[AM05] Mo3NbCN3 (P3m1), +1.6% equibiaxial strain in (0001): density of states within about 0.2 eV of the Fermi level = 0.356 states/eV per atom
[r2SCAN] ScSiGeTaO8 (I-4m2), +2.4% biaxial strain in the (001) plane (remark: doubtful): mean electron effective mass = 2.44 electron masses
[LAK] CsInMo2O8 (P-3m1), +2.4% uniaxial strain along [11-20] (remark: doubtful): hole mass (harmonic mean over directions) = 3.784 m_e
[PET-MAD-S 1.6 (machine-learned potential)] Ca2Pt2Pd2P3 (I-4m2): formation energy = -1.06 eV per atom
[LDA] hexagonal niobium diboride, +1.2% equibiaxial strain in (10-10): density of states within about 0.2 eV of the Fermi level = 0.346 states/eV per atom, mean Fermi velocity = 8.127 10⁵ m/s, energy relative to the unstrained cell = 5.402 meV/atom, mean in-plane stress, positive in tension = 7.802 GPa
[PET-MAD-S 1.6 (machine-learned potential)] CdSnS2 (R-3m), under 1.5 GPa: volume = 21.9 Å³ per atom
[OFR2] AuZr4 (C2/m): density of states within about 0.2 eV of the Fermi level = 1.110 states/eV per atom
[HSE06] SnPbCdZnRb4 (Cm): calculated smallest direct gap = 0.766 eV
[MS-B86bl] alpha-PbO2-type SnO2 (Pbcn): formation energy = -1.53 eV per atom [expt.: SnO2 (rutile, P42/mnm): formation enthalpy -138.8 kcal/mol]
[PBEsol] AuInO2 (R-3m) (remark: without LO-TO splitting): highest zone-center phonon frequency = 626 cm⁻¹
[HSE06+D3] O1-nickel dioxide, [0001] axis strained uniaxially by +1.5%: calculated band gap = 2.72 eV
[PBEsol] AlMo4GeC2 (P-6m2), -2.4% equibiaxial strain in (10-10): density of states within about 0.2 eV of the Fermi level = 0.541 states/eV per atom, energy relative to the unstrained cell = 19.35 meV/atom, mean in-plane stress, positive in tension = -10.13 GPa
[r2SCAN] ordered Hg0.5Cd0.5S0.5Te0.25Se0.25 (Cm), Cm atomic arrangement: density = 6.434 g/cm³, mean distance to the nearest neighbour = 2.606 Å, lattice constant a = 7.525 Å, lattice constant b = 12.99 Å, lattice constant c = 14.42 Å, β of the conventional cell = 99.91 °
[WC] Bi3Ga3Au4 (P3m1), constrained to the Au4Ga3Sb3 lattice: density of states within about 0.2 eV of the Fermi level = 0.367 states/eV per atom
[MS0] Sn4Cu2Ni (R-3m): density of states within about 0.2 eV of the Fermi level = 0.385 states/eV per atom
[r2SCAN] moganite (SiO2) (C2/c), -3% uniaxial strain along [100]: longest distance from O to its first shell of neighbours = 1.620 Å, mean transverse strain = 0.392 %
[vdW-DF3-opt2] niobium dioxide (Fm-3m): density of states within about 0.2 eV of the Fermi level = 1.205 states/eV per atom, mean Fermi velocity = 1.814 10⁵ m/s, energy relative to the I41/a structure = 205.2 meV/atom
[rVV10] C12H10Cl2ZnN2O4 (P-1): mean electron effective mass = 2.72 electron masses
[PBEsol] Sr2ZrPbO6 (P21/c): volume = 14.1 Å³ per atom
[HSE06] ordered KSbS0.5Se1.5 (P1), under 4 GPa (remark: doubtful): mean electron effective mass = 0.29 electron masses
[MGGAC] ZrSeTe (P3m1), +2.4% equibiaxial strain in (0001): density of states within about 0.2 eV of the Fermi level = 0.119 states/eV per atom
[PBEsol+SOC] double perovskite cesium sodium indium chloride (remark: doubtful): hole mass (harmonic mean over directions) = 1.595 m_e
[HSE06] ordered HgW0.5Mo0.5N2 (P-6m2): density of states within about 0.2 eV of the Fermi level = 0.265 states/eV per atom
[optB88-vdW] AuPtCa2 (Amm2), [100] axis strained uniaxially by +2.4%: volume = 23.9 Å³ per atom
[SCAN+rVV10] Fe3WSi2 (P4/mmm), under 12 GPa: density of states within about 0.2 eV of the Fermi level = 0.347 states/eV per atom
[MS-PBEl] Ru3LiC (Pm-3m): volume = 12.6 Å³ per atom
[PBEsol] In2Ag4Au3 (C2/m): volume = 17.7 Å³ per atom
[SevenNet-l3i5 (machine-learned potential)] Pt2Ni3Co5 (Amm2): lowest optical phonon at the zone centre (negative if imaginary) = 45.60 cm⁻¹
[LDA] SrRuO3 (P21/m): lowest optical phonon at the zone centre (negative if imaginary) = 115.7 cm⁻¹
[SCAN0] ordered ZnS0.25Se0.25Te0.5 (P-4m2): calculated smallest direct gap = 2.809 eV
[r2SCAN] Al2Ga2B3As7 (R3m): hole mass (harmonic mean over directions) = 0.236 m_e
[PET-OMat-S (machine-learned potential)] AlCr (Fd-3m), +3% biaxial strain in (110), no Poisson relaxation: energy relative to the unstrained cell = 25.45 meV/atom, mean in-plane stress, positive in tension = 9.377 GPa